Computed values

compound	symmetry	system	functional	computed largest gap near EF [eV]	computed HOMO-LUMO gap [eV]	measured
Al4N3P	#6	As_P, 1 in every 4 substituted	r²SCAN	0.809	0.809	-
orthorhombic barium silicide	-	Zn_Si (site 1 of 3), 1 in every 32 substituted	EV93	0.728	0.728	undoped BaSi2 (Pnma): band gap 1.3 eV